Simulation summary

1. 4H-SiC, Mo at the Si position (Mo_Si), 4H polytype, charge 0, spin 1, on the quasi-cubic site of Si, about C3v symmetry, nucleus: Si with 4 C at 1.87 to 1.90 Å, 3.04 Å from the atom with the most spin, mean of 3 alike: r2SCAN on HSE06 geometries (remark: the isotropic part lacks core polarization) isotropic ²⁹Si hyperfine coupling a -30.4 MHz, axial ²⁹Si hyperfine coupling b (A∥ = a + 2b) -1.49 MHz
2. beta-Ga2O3 in C2/m, Be on Ga's site next to Hf on Ga's site, in its lowest form at each charge: HSE06 (remark: not checked against measurements) relaxation volume (charge +1, Fermi level at the valence band top) 1.4 Å³, relaxation volume (charge +1, Fermi level at the conduction band bottom) 8.8 Å³
3. amorphous phase of In-Ga-Zn-O with 3:2:1 cation stoichiometry, O atom (bonded to 3 In; 3.17 Å from the defect) at an O vacancy holding one H (charge -1; as H on metal; the missing O was bonded to 2 In, 1 Ga and 1 Zn; nearest metals Ga at 2.1 Å, In at 2.1 Å, Zn at 2.5 Å, In at 2.5 Å and In at 3.6 Å): HSE06 on r2SCAN geometries (remark: such values missed their lab check; a learned potential made the glass; metals trap two of the electrons, and in HSE06 such forms are almost never as stable as charge +1; includes a lasting rearrangement of the glass) quadrupole coupling C_Q of ¹⁷O 4.73 MHz
4. gaseous MgH(NiPr2), name: (diisopropylamido)hydridomagnesium: G0W0@ωB97X-D3(BJ)//ωB97X-D3(BJ) (remark: not checked against measurements) binding energy of occupied level 2 (counted from the highest, with levels of like energy grouped) 9.8 eV, binding energy of occupied level 3 (counted from the highest, with levels of like energy grouped) 10.7 eV, binding energy of occupied level 4 (counted from the highest, with levels of like energy grouped) 11.6 eV, binding energy of occupied level 5 (counted from the highest, with levels of like energy grouped) 12.0 eV, binding energy of occupied level 6 (counted from the highest, with levels of like energy grouped) 12.6 eV, binding energy of occupied level 7 (counted from the highest, with levels of like energy grouped) 12.7 eV
5. In monomer on bare TaC(100), adsorbed without reacting with the surface: PBEsol (remark: the same calculation in r2SCAN+rVV10 missed its lab check) binding energy against the free atom (positive if bound) 2.49 eV
6. Pbcn-phase Hf0.75Zr0.25O2 with Ge substituting 3.12% of the cations, σ = 0, single SQS configuration, Hf23Zr8GeO64: r2SCAN+rVV10 (remark: not checked against measurements) energy relative to the polar Pca21 phase 57.4 meV per formula unit
7. amorphous In-Ga-Zn oxide (In:Ga:Zn = 1:3:2), O atom (bonded to 3 Ga; 3.16 Å from the defect) at an O vacancy with one H 2.2 Å away (charge -1; as H on metal; the missing O was bonded to 3 Ga; the metals nearest to the vacant site are Ga at 1.6 Å, Ga at 1.6 Å, Ga at 2.5 Å, Ga at 3.2 Å and Ga at 3.3 Å): r²SCAN (remark: not checked against measurements; a learned potential made the glass; metals trap two of the electrons, and in HSE06 such forms are almost never as stable as charge +1; without the cell's charged background, about 0.2 eV higher per unit of positive charge; with the core hole its sign may differ) initial-state O 1s binding-energy shift (relative to its element's mean in the defect-free film) -0.22 eV, initial-state O 1s binding-energy shift (relative to the same atom without the defect) -0.34 eV
8. amorphous InGaZnO4 with a surface OH density of 6.9 nm⁻², reaction O-H* + Sn(tBu)(NMe2)3 → O-Sn(tBu)(NMe2)2* + HNMe2 (first ligand exchange), cell area 1.16 nm²: r2SCAN+rVV10 (remark: one patch of a glass that a learned potential made) zero-point correction to the activation barrier (from the adsorbed state) -0.08 eV, zero-point correction to the transition-state energy (relative to the separated reactants) -0.08 eV, zero-point correction to the adsorption energy before reaction 0.00 eV, zero-point correction to the reaction energy (from the separated reactants to the separated products) 0.01 eV
9. (101) surface of α-cristobalite SiO2 with 4.9 Q³ silanols per nm², reaction O-AlMe2* + MeNH2 → O-AlMe(NHMe)* + CH4 (co-reactant's ligand exchange; following O-H* + AlMe3 → O-AlMe2* + CH4; the grafted Al is bonded to one O and one OH of the surface), cell area 1.63 nm²: r2SCAN+rVV10 highest occupied level of the slab (before the step, relative to vacuum) -6.67 eV, lowest unoccupied level of the slab (before the step, relative to vacuum) -1.56 eV
10. amorphous In-Zn-O with In:Zn = 1:5, Zn atom (bonded to 4 O; 3.19 Å from the defect) at an O vacancy (charge 0; the missing O was bonded to 4 Zn; nearest metals Zn at 1.7 Å, Zn at 1.8 Å, Zn at 1.9 Å, Zn at 2.1 Å and Zn at 3.2 Å): HSE06 on r2SCAN geometries (remark: such values missed their lab check; a learned potential made the glass; it may ionize in a larger cell) quadrupole coupling C_Q of ⁶⁷Zn 12.0 MHz
11. amorphous ZrSiO4, one Kr atom, at one cell's lowest site, centred 2.75 Å from the nearest atom of the undisturbed glass, closest contact Kr to O 2.93 Å, at rest: r2SCAN+rVV10 (remark: a learned potential made the glass) Bader charge of Kr 0.01 e, largest displacement of an atom of the glass 0.19 Å, strain energy of the glass 0.09 eV
12. Si0.5Ge0.5(100)-(2×1), with one H on each dimer atom, etch step H(g) → H (on the site's neighbour Si), with the surface's Si-Si parted (the first reaction of H• near the Ge-Si back bond of (*Ge)(*Si)(*SiH)GeH), near the site: one Si that starts bonded to Si at 2.34, Si at 2.36, Si at 2.39 and Ge at 2.40 Å, 1.22 nm² cell: r2SCAN+rVV10 (remark: not checked against measurements; one random arrangement of the alloy) reaction energy (from the separated reactants to the product) -1.00 eV
13. gaseous Hf(CH3O)3Br: ωB97X-D3(BJ) dipole moment 3.86 D
14. Si-Si bond scission by OH⁻(aq) at the SiH2-SiH2 unit of cyclo-SiH2(SiH2)4 (a molecular model of a-Si), 3 added explicit waters, c(etchant) = 1 mol/L, along the associative path: PBE0-D3(BJ)/SMD//B3LYP-D4 (remark: this method missed its lab check) Gibbs energy barrier at 25 °C (largest rise from the reactants or any minimum reached first) 54.9 kJ/mol, log10 of the Eyring rate per bond in s⁻¹ (25 °C, 1 mol/L of etchant) 3.2
15. gas-phase reaction Ga(C2H5)F2 + HF → GaF3 + C2H6: ωB97M-V//ωB97X-D3(BJ) reaction enthalpy at 298 K -58.3 kJ/mol, Gibbs energy of reaction at 100 °C and 1 bar -55.7 kJ/mol, Gibbs energy of reaction at 200 °C and 1 bar -55.2 kJ/mol, Gibbs energy of reaction at 300 °C and 1 bar -54.6 kJ/mol, Gibbs energy of reaction at 400 °C and 1 bar -53.9 kJ/mol
16. HI adsorbed on Si-terminated NbSi2(10-12) precovered with 9.8 Si per nm², 1.53 nm² cell: optB88-vdW//rev-vdW-DF2 (remark: the same calculation in rev-vdW-DF2 missed its lab check on clean surfaces; an adsorbed state may be short-lived) adsorption energy (negative if bound) -0.39 eV
17. NH* dissociation into H* and N* on Rh(211) with 9.4 preadsorbed NH per nm², supercell area of 1.07 nm²: rev-vdW-DF2 (remark: not checked against measurements; the layer rearranges into a higher form than its reference, and a lower one may exist) reaction energy (each species adsorbed separately) 0.23 eV
18. reaction H2* → 2 H* on Si-terminated tetragonal WSi2(112) precovered with 4.8 CH per nm², supercell area of 1.24 nm²: r2SCAN+rVV10//rev-vdW-DF2 (remark: the same calculation in rev-vdW-DF2 missed its lab check on clean surfaces' barriers; the surface itself rearranges; it binds differently on the clean surface) energy of the transition state less that on the clean surface, both relative to the gas 0.02 eV
19. gaseous 2,2,2-trifluoroethanol (CF3CH2OH), C atom (bonded to 2 H, O and C), isolated molecular species: CCSD(T) with a fixed core hole on r2SCAN+rVV10 geometries core-level C 1s binding-energy shift (relative to C bonded to 4 H in gaseous CH4) 2.73 eV
20. InAlP2 (P-4m2) with Se replacing 6.25% of the P atoms, i.e. 1.4×10²¹ Se atoms per cm³, non-SOC calculation, ordered alloy host at its undoped r2SCAN lattice constants, periodic neutral impurity array: r²SCAN (remark: the same calculation in HSE06 missed its lab check) theoretical change in the band gap on doping (between the host-like band edges) 0.019 eV
21. amorphous phase of In-Ga-Zn-O with 3:1:1 cation stoichiometry, O atom (bonded to 3 In and 1 Zn; to 2 In and 1 Zn without the defect; 1.91 Å from the defect) at an O vacancy with one H 3.6 Å away (charge -1; as H on metal; the missing O was bonded to 2 In and 1 Zn; the metals nearest to the vacant site are In at 1.6 Å, In at 2.1 Å, In at 2.2 Å, Zn at 2.6 Å and Zn at 3.1 Å): r²SCAN (remark: such values missed their lab check; a learned potential made the glass; it may ionize in a larger cell; metals trap two of the electrons, and in HSE06 such forms are almost never as stable as charge +1) quadrupole coupling C_Q of ¹⁷O 3.70 MHz, field-gradient asymmetry η 0.48
22. AlSb in F-43m, Au on Al's site: DD-RSH-CAM (remark: may be too deep) emission width at 300 K (electron capture at charge -1) 0.21 eV
23. h-BN in No. 194, Be at the B position neighboring Al at the B position (Be_B–Al_B), at the measured lattice, charge +1, spin 1, about C1 symmetry, nucleus: B with 3 N at 1.42 to 1.44 Å, 1.42 Å from the atom with the most spin: DD-PBE0 on HSE06 geometries isotropic ¹¹B hyperfine coupling a -11.8 MHz, axial ¹¹B hyperfine coupling b (A∥ = a + 2b) 1.97 MHz, quadrupole coupling eQVzz/h of ¹¹B 3.86 MHz, net spin on the atom (in its Voronoi cell) 0.000 electrons
24. amorphous Ga-Zn-O with Ga:Zn = 2:1, O atom (bonded to 3 Ga and 1 Zn; 3.40 Å from the defect) at an O vacancy (charge +2; the missing O was bonded to 2 Ga and 2 Zn; nearest metals Ga at 2.2 Å, Zn at 2.4 Å, Ga at 2.4 Å, Zn at 2.7 Å and Zn at 2.8 Å): HSE06 on r2SCAN geometries (remark: such values missed their lab check; a learned potential made the glass) quadrupole coupling C_Q of ¹⁷O 1.64 MHz